According to r2SCAN+rVV10, BiLaO₃ in Pmm2 has a hole mass (harmonic mean over directions) of 3.402 m_e.
At the PBE+D3(BJ) level, Br₄CuIn in C2/m (P = 1.5 GPa) (remark: doubtful) shows a hole mass (harmonic mean over directions) of 1.716 m_e.
At the PBE level, Sc₂SeSn₂Te₄ in Cm shows a hole mass (harmonic mean over directions) of 0.245 m_e.
According to PBE, zinc-blende CdS in F-43m has a hole mass (harmonic mean over directions) of 0.288 m_e, a shear modulus (Hill average) of 17.73 GPa, a Young's modulus (Hill average) of 47.98 GPa, an elastic constant C11 of 67.61 GPa and an elastic constant C12 of 47.74 GPa. Measurements on CdS (P63mc) find a hole mass of 0.8 m_e (density-of-states) and a shear modulus of 15 GPa. Measurements on CdS (hexagonal, P63mc) find a Young's modulus of 42 GPa (polycrystal, 293 K).
According to PBE+D3(BJ), AgO₃S in P2₁/m has a hole mass (harmonic mean over directions) of 2.345 m_e.
At the r2SCAN level, Nb₂O₁₀TaV in Pm (+1% strain applied along the [010] axis) shows a hole mass (harmonic mean over directions) of 2.592 m_e, an energy relative to the unstrained cell of 0.848 meV/atom and a uniaxial stress, positive in tension of 2.257 GPa.
At the r2SCAN level, ordered Si₁.₂₅Ge₁.₇₅P₄ in P1 shows a hole mass (harmonic mean over directions) of 0.676 m_e.
At the vdW-DF-C09 level, AlGaO₃ in Cm (biaxially strained by +1.6% in the (001) plane) (remark: doubtful) shows a hole mass (harmonic mean over directions) of 5.774 m_e.